{"compound": "TiSi₂/ZnSe(110)", "method": "r2SCAN with HSE06 band edges", "remark": "this method failed a lab check: a barrier's change between two contacts on one III–V crystal; this method failed a lab check: a barrier's change between two nitrides or other such compounds on Si or Ge", "n-type barrier height [eV]": 0.901, "p-type barrier height [eV]": 1.39}
{"compound": "CdZnTe₂(100) [zincblende (110)]/HfPdSn(110)", "method": "r2SCAN+rVV10", "work of separation [J m-2]": 1.89, "d_min (film–substrate) [Å]": 2.62, "interface dipole barrier [eV]": -0.267}
{"compound": "t-HfO₂(001)/Rb₂PtS₂(001), coincidence cell 2", "method": "r2SCAN+rVV10", "work of separation [J m-2]": 0.338, "d_min (film–substrate) [Å]": 3.02, "interface dipole barrier [eV]": 1.34}
{"compound": "MnAs(101̄0)/TiN(100)", "method": "r2SCAN+rVV10", "work of separation [J m-2]": 1.02, "d_min (film–substrate) [Å]": 2.67, "contact potential [eV]": 2.08}